First-principles data

Within transition-state theory on HSE06-D3(BJ)//r²SCAN+rVV10, the reaction [CH3O3S]* + Hf(NMe2)4 → NMe2* + [CH3O3S]Hf(NMe2)3 (Hf(NMe2)4 = tetrakis(dimethylamido)hafnium) at a full inhibitor layer of methanesulfonic acid (bound by MeSO3H + OH* → CH3SO3* + H2O; 3.4 per nm²), less one molecule per cell, on a-SiO2 slab with 4.1 surface OH per nm² (1.45 nm² supercell, gas pressure 10 Pa) (remark: not checked against measurements; a higher saddle may lie on the way; an unconfirmed saddle; one patch of a glass that a learned potential made; the separated products may be too high; the slab has a lower form; with estimated vibrations) is found to have a log10 of the net rate per site in s⁻¹ at 150 °C, for this reaction in the absence of competing ones of -0.2, a log10 of the net rate per site in s⁻¹ at 250 °C, for this reaction in the absence of competing ones of -1.0 and a log10 of the net rate per site in s⁻¹ at 350 °C, for this reaction in the absence of competing ones of -1.6.
The reaction [C3H8N]* + Hf(NMe2)4 → NMe2* + [C3H8N]Hf(NMe2)3* (Hf(NMe2)4 = tetrakis(dimethylamido)hafnium) at a full inhibitor layer of trimethylamine (bound by NMe3 → C3H8N* + ½ H2; 3.2 per nm²), less one molecule per cell, on bare Ru(0001) (1.57 nm² cell, gas at 10 Pa) was studied in transition-state theory on r²SCAN+rVV10 (remark: not checked against measurements; from a constrained structure, not a true saddle; the product can fall back, so it assumes a further step that takes 1 s; with estimated vibrations), where its log10 of the net rate per site in s⁻¹ at 150 °C, for this reaction in the absence of competing ones equals -14.0, its log10 of the net rate per site in s⁻¹ at 250 °C, for this reaction in the absence of competing ones equals -15.1 and its log10 of the net rate per site in s⁻¹ at 350 °C, for this reaction in the absence of competing ones equals -15.9.
Within transition-state theory on optB88-vdW//r²SCAN+rVV10, the reaction Si(nPr)Cl3 → Si(nPr)Cl2* + Cl* (Si(nPr)Cl3 = trichloro(propyl)silane) on a-Al2O3 slab with 7.2 surface OH per nm² (1.11 nm² supercell, gas pressure 10 Pa) (remark: r2SCAN+rVV10 missed its lab check on sticking probabilities; includes a surface proton's move; one patch of a glass that a learned potential made; the product can fall back, so it assumes a further step that takes 1 s; the slab has a lower form; with estimated vibrations) is found to have a log10 of the net rate per site in s⁻¹ at 150 °C, for this reaction in the absence of competing ones of -9.6, a log10 of the net rate per site in s⁻¹ at 250 °C, for this reaction in the absence of competing ones of -10.7, a log10 of the net rate per site in s⁻¹ at 350 °C, for this reaction in the absence of competing ones of -11.4 and a log10 of the net rate per site in s⁻¹ at 450 °C, for this reaction in the absence of competing ones of -11.9.
Within transition-state theory on r²SCAN+rVV10, the reaction Hf(NMe2)4 → Hf(NMe2)3* + NMe2* (Hf(NMe2)4 = tetrakis(dimethylamido)hafnium) at a full inhibitor layer of benzotriazole (bound by benzotriazole → C6H5N3*; 2.0 per nm²) on bare W(110) slab (1.48 nm² supercell, gas pressure 10 Pa) (remark: not checked against measurements; with estimated vibrations) is found to have a log10 of the net rate per site in s⁻¹ at 150 °C, for this reaction in the absence of competing ones of -15.2, a log10 of the net rate per site in s⁻¹ at 250 °C, for this reaction in the absence of competing ones of -13.7 and a log10 of the net rate per site in s⁻¹ at 350 °C, for this reaction in the absence of competing ones of -12.6.